Formula  Space group  Case  Functional  Remark  Result  experiment
AgNiF<sub>4</sub>  Cmmm  -  r2SCAN meta-GGA  -  largest atomic moment 1.39 μB; magnetisation 0.15 T; size of the spin polarisation at Fermi level 100 %; lead of parallel spins over the best other order 58 meV per magnetic atom  -
Li3BO3  P63/m  -  HSE06 hybrid DFT  -  calculated least direct gap 7.40 eV  -
crystal of MoTe<sub>2</sub> grown at anion share 0.6 and a temperature of 475 °C, with niobium doping of 10^18.5 per cm³  -  -  VASP (PBEsol with hybrid band edges)  an upper limit  log10 of the compensating charge per cm³ 12  -
β-CsBiS<sub>2</sub>  -  -  HSE06 hybrid DFT  -  calculated band gap 2.34 eV  band gap 1.43 eV (β, CsSbS2 type)
ScNi4Al8  I4/mmm  -  GGA-PBE  -  density 4.48 g/cm³; energy above competing phases 10 meV/atom; cohesive energy 4.47 eV/atom; states at Fermi level 0.36 per eV per atom  -
BaZnBr<sub>4</sub>  I4<sub>1</sub>/a  -  r2SCAN meta-GGA  -  formation energy -1.78 eV per atom  -
Mg7(HPO4)4(PO4)2  P-1  -  r2SCAN meta-GGA  -  calculated band gap 6.06 eV  -
CdSb<sub>2</sub>O<sub>6</sub>  P-31m  -  r2SCAN+rVV10  -  volume 12.7 Å³ per atom  -
Ba<sub>3</sub>NiCu<sub>2</sub>  Cmcm  -  r2SCAN meta-GGA  -  net magnetic moment 0.00 μB per atom  -
tetragonal yttrium oxide chloride  -  -  G0W0 with the Bethe-Salpeter equation (from r2SCAN)  -  calculated optical gap by G0W0 and the Bethe-Salpeter equation 6.74 eV; energy of the lowest direct exciton by G0W0 and the Bethe-Salpeter equation 6.77 eV; calculated binding energy of the exciton that the optical gap counts 0.55 eV  -
Sb3TeI7  P3m1  -  r2SCAN+D4  -  formation energy -0.34 eV per atom  -
Tb3SnC  Pm-3m  (100) surface  RPBE  -  adsorption energy of H by RPBE -0.68 eV; adsorption energy of N by RPBE -1.28 eV; adsorption energy of H less that of N by RPBE 0.60 eV  -
Ba<sub>2</sub>Mn<sub>2</sub>O<sub>5</sub>  Pbam  -  r2SCAN+U  -  calculated band gap 1.80 eV  -
OsPtSi  Pnma  -  r2SCAN meta-GGA  -  volume 15.1 Å³ per atom  -
K<sub>4</sub>Li<sub>2</sub>BiSb(100) slab  Pmma  -  r2SCAN+rVV10  -  semilocal ionisation energy 1.85 eV; semilocal electron affinity 0.98 eV  -
LaUTe2  P4/mmm  -  r2SCAN meta-GGA  -  volume 32.9 Å³ per atom  -
BaMo<sub>2</sub>As<sub>2</sub>  P4/mbm  -  r2SCAN meta-GGA  -  volume 21.9 Å³ per atom  -
tungsten hemicarbide  Pbcn  -  r2SCAN meta-GGA  -  density 16.89 g/cm³; energy above competing phases 110 meV/atom; cohesive energy 7.86 eV/atom; states at Fermi level 0.45 per eV per atom  W2C (hexagonal (L'3), P63/mmc): density 17.34 g/cm³ (X-ray density); W2C (hexagonal): cohesive energy 8.44 eV per atom (atomization energy from thermochemical data at 298 K)
Gd2CuAuPb2 intermetallic  P3m1  -  r2SCAN meta-GGA  -  volume 24.0 Å³ per atom  -
Cu3Br2Cl  Imm2  (010) surface  the study of adsorption in HSE06 (starting from r2SCAN+rVV10's structures)  -  adsorption energy of CO by HSE06 -0.69 eV  -
PtB  P-3m1  -  GGA-PBE  -  formation energy -0.01 eV per atom  -
Ca<sub>3</sub>Mg<sub>4</sub>Si<sub>4</sub>  I4/mmm  -  r2SCAN meta-GGA  -  formation energy -0.41 eV per atom  -
barium silicide(021) slab  Cmmm  -  GGA-PBE  -  surface energy 0.30 J/m²  -
cubic double perovskite Ba<sub>2</sub>AgIO<sub>6</sub>  -  -  r2SCAN+rVV10  -  volume 14.9 Å³ per atom  -